First-principles data

LAK on r2SCAN geometries run on heavily doped β-Ga2O3 (C2/m) in which F occupies 1.67% of the O positions (N_F = 9.5×10²⁰ cm⁻³), periodic array of neutral dopants, site beside 3 Ga (1 of them tetrahedral), at the undoped r2SCAN lattice, site symmetry m, no spin-orbit coupling (remark: not checked against measurements; another form is close in energy, and other methods may prefer it) finished: change in VBM energy due to doping, with the host atom cores as reference = -0.025 eV, spectral weight PKm(k) of the valence band edge state = 95 %, F contribution to the valence band maximum = 0.1 %, CBM shift upon doping, with host-core alignment = -0.085 eV, conduction-band-edge spectral weight after doping = 99 %, fraction of the conduction band edge state on fluorine = 0.5 %
TASK on r2SCAN geometries run on 3C-SiC (space group F-43m) doped with 3.0×10²¹ cm⁻³ As occupying 6.25% of the C sites, periodic array of neutral dopants, at the undoped r2SCAN lattice, no spin-orbit coupling (remark: not checked against measurements) finished: change in VBM energy due to doping, with the host atom cores as reference = 0.153 eV, spectral weight PKm(k) of the valence band edge state = 84 %, As contribution to the valence band maximum = 14 %, CBM shift upon doping, with host-core alignment = -0.255 eV, conduction-band-edge spectral weight after doping = 98 %, fraction of the conduction band edge state on arsenic = 4.2 %
DFT (r2SCAN) run on Si3Ge (space group P-4m2) in which Te replaces 2.08% of the Si atoms (7.5×10²⁰ cm⁻³), ordered alloy, periodic array of neutral dopants, site beside 2 Si and 2 Ge, at the undoped r2SCAN lattice, site symmetry mm2, no spin-orbit coupling (remark: not checked against measurements; another form is close in energy, and other methods may prefer it) finished: change in VBM energy due to doping, with the host atom cores as reference = -0.095 eV, spectral weight PKm(k) of the valence band edge state = 96 %, Te contribution to the valence band maximum = 2.8 %, CBM shift upon doping, with host-core alignment = -0.086 eV, conduction-band-edge spectral weight after doping = 95 %, fraction of the conduction band edge state on tellurium = 3.8 %
DFT (r2SCAN) run on SnO2 (P42/mnm) with Br on 3.12% of the O sites (1.7×10²¹ cm⁻³), periodic array of neutral dopants, at the undoped r2SCAN lattice, site symmetry m, no spin-orbit coupling (remark: not checked against measurements; another form is close in energy, and other methods may prefer it) finished: change in VBM energy due to doping, with the host atom cores as reference = -0.025 eV, spectral weight PKm(k) of the valence band edge state = 82 %, Br contribution to the valence band maximum = 5.9 %, CBM shift upon doping, with host-core alignment = -0.019 eV, conduction-band-edge spectral weight after doping = 96 %, fraction of the conduction band edge state on bromine = 2.0 %
DFT (r2SCAN) run on Si3Ge (P-4m2) with Te on 12.5% of the Ge sites (1.5×10²¹ cm⁻³), ordered alloy, periodic array of neutral dopants, at the undoped r2SCAN lattice, no spin-orbit coupling (remark: not checked against measurements) finished: change in VBM energy due to doping, with the host atom cores as reference = -0.177 eV, spectral weight PKm(k) of the valence band edge state = 95 %, Te contribution to the valence band maximum = 5.3 %, CBM shift upon doping, with host-core alignment = -0.530 eV, conduction-band-edge spectral weight after doping = 79 %, fraction of the conduction band edge state on tellurium = 11 %
TASK on r2SCAN geometries run on bulk Ge (Fd-3m) containing C_Ge defects at a site fraction of 1.85% (8.1×10²⁰ cm⁻³), periodic array of neutral dopants, at the undoped r2SCAN lattice, no spin-orbit coupling, conduction band edge taken at L (remark: not checked against measurements; the doped cell is a semimetal) finished: change in VBM energy due to doping, with the host atom cores as reference = -0.020 eV, spectral weight PKm(k) of the valence band edge state = 97 %, C contribution to the valence band maximum = 1.2 %, CBM shift upon doping, with host-core alignment = -0.296 eV, conduction-band-edge spectral weight after doping = 65 %, fraction of the conduction band edge state on carbon = 7.4 %
TASK on r2SCAN+rVV10 geometries run on As-doped 2H-MoSe2 (P63/mmc) with 1% of Se sites substituted (3.2×10²⁰ cm⁻³), bulk layered crystal, periodic array of neutral dopants, at the undoped r2SCAN+rVV10 lattice, no spin-orbit coupling (remark: not checked against measurements) finished: change in VBM energy due to doping, with the host atom cores as reference = 0.046 eV, spectral weight PKm(k) of the valence band edge state = 96 %, As contribution to the valence band maximum = 1.7 %, CBM shift upon doping, with host-core alignment = 0.013 eV, conduction-band-edge spectral weight after doping = 99 %, fraction of the conduction band edge state on arsenic = 0.1 %
LAK on r2SCAN geometries run on InP (F-43m) with S on 3.12% of the P sites (6.1×10²⁰ cm⁻³), periodic array of neutral dopants, at the undoped r2SCAN+rVV10 lattice, no spin-orbit coupling (remark: not checked against measurements) finished: change in VBM energy due to doping, with the host atom cores as reference = -0.063 eV, spectral weight PKm(k) of the valence band edge state = 98 %, S contribution to the valence band maximum = 1.1 %, CBM shift upon doping, with host-core alignment = -0.127 eV, conduction-band-edge spectral weight after doping = 94 %, fraction of the conduction band edge state on sulfur = 2.5 %
LAK on r2SCAN geometries run on 3C-SiC (F-43m) with Sb on 0.926% of the Si sites (4.5×10²⁰ cm⁻³), periodic array of neutral dopants, at the undoped r2SCAN lattice, no spin-orbit coupling (remark: not checked against measurements) finished: change in VBM energy due to doping, with the host atom cores as reference = -0.018 eV, spectral weight PKm(k) of the valence band edge state = 99 %, Sb contribution to the valence band maximum = 0.3 %, CBM shift upon doping, with host-core alignment = -0.045 eV, conduction-band-edge spectral weight after doping = 100 %, fraction of the conduction band edge state on antimony = 3.1 %
LAK on r2SCAN+rVV10 geometries run on Ta-doped 2H-WS2 (P63/mmc) with 4.17% of W sites substituted (7.7×10²⁰ cm⁻³), bulk layered crystal, periodic array of neutral dopants, at the undoped r2SCAN+rVV10 lattice, no spin-orbit coupling (remark: not checked against measurements) finished: change in VBM energy due to doping, with the host atom cores as reference = 0.090 eV, spectral weight PKm(k) of the valence band edge state = 96 %, Ta contribution to the valence band maximum = 3.1 %, CBM shift upon doping, with host-core alignment = 0.038 eV, conduction-band-edge spectral weight after doping = 97 %, fraction of the conduction band edge state on tantalum = 0.6 %
TASK on r2SCAN+rVV10 geometries run on substitutionally doped 2H-WS2 (P63/mmc, Cl on S, site fraction 6.25%, N_Cl = 2.3×10²¹ cm⁻³), bulk layered crystal, periodic array of neutral dopants, at the undoped r2SCAN+rVV10 lattice, no spin-orbit coupling (remark: not checked against measurements; its carriers are neither clearly free nor bound) finished: change in VBM energy due to doping, with the host atom cores as reference = -0.071 eV, spectral weight PKm(k) of the valence band edge state = 98 %, Cl contribution to the valence band maximum = 0.5 %
TASK on r2SCAN geometries run on 4H-SiC (P63mc) with B on 2.78% of the Si sites (1.3×10²¹ cm⁻³), periodic array of neutral dopants, site beside 4 C (hexagonal), at the undoped r2SCAN lattice, site symmetry 3m, no spin-orbit coupling (remark: not checked against measurements; another form is close in energy, and other methods may prefer it) finished: change in VBM energy due to doping, with the host atom cores as reference = 0.168 eV, spectral weight PKm(k) of the valence band edge state = 93 %, B contribution to the valence band maximum = 1.6 %, CBM shift upon doping, with host-core alignment = 0.113 eV, conduction-band-edge spectral weight after doping = 99 %, fraction of the conduction band edge state on boron = 0.2 %
LAK on r2SCAN geometries run on In2O3 (Ia-3) with W on 6.25% of the In sites (1.9×10²¹ cm⁻³), periodic array of neutral dopants, site beside 6 O, at the undoped r2SCAN lattice, site symmetry 2, no spin-orbit coupling (remark: not checked against measurements; another form is close in energy, and other methods may prefer it) finished: change in VBM energy due to doping, with the host atom cores as reference = -0.123 eV, spectral weight PKm(k) of the valence band edge state = 88 %, W contribution to the valence band maximum = 0.2 %, Ev(minority spin) − Ev(majority spin) = 0.021 eV, CBM shift upon doping, with host-core alignment = 0.047 eV, conduction-band-edge spectral weight after doping = 97 %
TASK on r2SCAN geometries run on 3C-SiC (space group F-43m) doped with 3.0×10²¹ cm⁻³ Al occupying 6.25% of the Si sites, periodic array of neutral dopants, at the undoped r2SCAN lattice, no spin-orbit coupling (remark: not checked against measurements) finished: change in VBM energy due to doping, with the host atom cores as reference = 0.134 eV, spectral weight PKm(k) of the valence band edge state = 93 %, Al contribution to the valence band maximum = 2.8 %, CBM shift upon doping, with host-core alignment = 0.140 eV, conduction-band-edge spectral weight after doping = 99 %, fraction of the conduction band edge state on aluminum = 3.0 %
LAK on r2SCAN geometries run on P-4m2 Si3Ge containing P_Si substitutional defects at 7.5×10²⁰ cm⁻³ (2.08% of all Si sites), ordered alloy, periodic array of neutral dopants, site beside 4 Si, at the undoped r2SCAN lattice, site symmetry -42m, no spin-orbit coupling (remark: not checked against measurements; another form is close in energy, and other methods may prefer it) finished: change in VBM energy due to doping, with the host atom cores as reference = -0.056 eV, spectral weight PKm(k) of the valence band edge state = 99 %, P contribution to the valence band maximum = 1.3 %, CBM shift upon doping, with host-core alignment = -0.027 eV, conduction-band-edge spectral weight after doping = 99 %, fraction of the conduction band edge state on phosphorus = 1.2 %
HSE06 on r2SCAN geometries run on InGaZnO4:Ca (R3m, 11.1% substitution on the Zn site, [Ca] = 1.4×10²¹ cm⁻³), crystal with Ga and Zn in separate layers, periodic array of neutral dopants, at the undoped r2SCAN lattice, no spin-orbit coupling (remark: not checked against measurements) finished: change in VBM energy due to doping, with the host atom cores as reference = -0.082 eV, spectral weight PKm(k) of the valence band edge state = 88 %, Ca contribution to the valence band maximum = 0.6 %, CBM shift upon doping, with host-core alignment = 0.070 eV, conduction-band-edge spectral weight after doping = 97 %, fraction of the conduction band edge state on calcium = 0.4 %
TASK on r2SCAN geometries run on ZnO (P63mc) with Ti on 6.25% of the Zn sites (2.6×10²¹ cm⁻³), periodic array of neutral dopants, at the undoped r2SCAN lattice, no spin-orbit coupling (remark: not checked against measurements; dopant states pin the Fermi level, so the carrier count is an estimate) finished: change in VBM energy due to doping, with the host atom cores as reference = -0.025 eV, spectral weight PKm(k) of the valence band edge state = 75 %, Ti contribution to the valence band maximum = 0.2 %, Ev(minority spin) − Ev(majority spin) = 0.001 eV, CBM shift upon doping, with host-core alignment = -0.038 eV, conduction-band-edge spectral weight after doping = 96 %
r2SCAN on r2SCAN+rVV10 geometries run on Ta-doped 2H-WS2 (P63/mmc) with 2% of W sites substituted (3.7×10²⁰ cm⁻³), bulk layered crystal, periodic array of neutral dopants, at the undoped r2SCAN+rVV10 lattice, no spin-orbit coupling (remark: not checked against measurements) finished: change in VBM energy due to doping, with the host atom cores as reference = 0.046 eV, spectral weight PKm(k) of the valence band edge state = 97 %, Ta contribution to the valence band maximum = 2.0 %, CBM shift upon doping, with host-core alignment = 0.020 eV, conduction-band-edge spectral weight after doping = 99 %, fraction of the conduction band edge state on tantalum = 0.4 %
HSE06 on r2SCAN geometries run on Fd-3m Si with [Ge_Si] = 1.5×10²¹ cm⁻³ (3.12% of lattice sites), periodic array of neutral dopants, at the undoped r2SCAN lattice, no spin-orbit coupling (remark: not checked against measurements) finished: change in VBM energy due to doping, with the host atom cores as reference = 0.019 eV, spectral weight PKm(k) of the valence band edge state = 99 %, Ge contribution to the valence band maximum = 5.0 %, CBM shift upon doping, with host-core alignment = 0.006 eV, conduction-band-edge spectral weight after doping = 99 %, fraction of the conduction band edge state on germanium = 4.0 %
TASK on r2SCAN geometries run on ZnO (space group P63mc) doped with 2.6×10²¹ cm⁻³ Al (6.25% of the Zn sublattice), periodic array of neutral dopants, at the undoped r2SCAN lattice, no spin-orbit coupling (remark: not checked against measurements) finished: change in VBM energy due to doping, with the host atom cores as reference = -0.034 eV, spectral weight PKm(k) of the valence band edge state = 75 %, Al contribution to the valence band maximum = 0.0 %, CBM shift upon doping, with host-core alignment = -0.185 eV, conduction-band-edge spectral weight after doping = 99 %, fraction of the conduction band edge state on aluminum = 2.1 %
DFT (r2SCAN) run on 3C-SiC (space group F-43m) doped with 1.8×10²¹ cm⁻³ As occupying 3.7% of the Si sites, periodic array of neutral dopants, at the undoped r2SCAN lattice, no spin-orbit coupling (remark: not checked against measurements) finished: change in VBM energy due to doping, with the host atom cores as reference = -0.062 eV, spectral weight PKm(k) of the valence band edge state = 99 %, As contribution to the valence band maximum = 0.6 %, CBM shift upon doping, with host-core alignment = -0.075 eV, conduction-band-edge spectral weight after doping = 100 %, fraction of the conduction band edge state on arsenic = 4.6 %
TASK on r2SCAN geometries run on β-Ga2O3 (C2/m) with In on 1.67% of the Ga sites (6.3×10²⁰ cm⁻³), periodic array of neutral dopants, site beside 6 O, at the undoped r2SCAN lattice, no spin-orbit coupling (remark: not checked against measurements) finished: change in VBM energy due to doping, with the host atom cores as reference = -0.006 eV, spectral weight PKm(k) of the valence band edge state = 99 %, In contribution to the valence band maximum = 0.2 %, CBM shift upon doping, with host-core alignment = 0.003 eV, conduction-band-edge spectral weight after doping = 100 %, fraction of the conduction band edge state on indium = 1.2 %
DFT (r2SCAN) run on SiGe (space group F-43m) doped with 3.7×10²⁰ cm⁻³ C occupying 1.56% of the Si sublattice, ordered alloy, periodic array of neutral dopants, at the undoped r2SCAN lattice, no spin-orbit coupling (remark: not checked against measurements) finished: change in VBM energy due to doping, with the host atom cores as reference = -0.003 eV, spectral weight PKm(k) of the valence band edge state = 99 %, C contribution to the valence band maximum = 0.7 %, CBM shift upon doping, with host-core alignment = -0.007 eV, conduction-band-edge spectral weight after doping = 96 %, fraction of the conduction band edge state on carbon = 1.8 %
DFT (r2SCAN) run on InGaZnO4:Nb (R3m, 25% substitution on the Ga site, [Nb] = 3.1×10²¹ cm⁻³), crystal with Ga and Zn in separate layers, periodic array of neutral dopants, at the undoped r2SCAN lattice, site symmetry m, no spin-orbit coupling (remark: not checked against measurements; another form is close in energy, and other methods may prefer it; dopant states pin the Fermi level, so the carrier count is an estimate) finished: change in VBM energy due to doping, with the host atom cores as reference = -0.123 eV, spectral weight PKm(k) of the valence band edge state = 95 %, Nb contribution to the valence band maximum = 0.9 %, Ev(minority spin) − Ev(majority spin) = 0.026 eV, CBM shift upon doping, with host-core alignment = 0.070 eV, conduction-band-edge spectral weight after doping = 90 %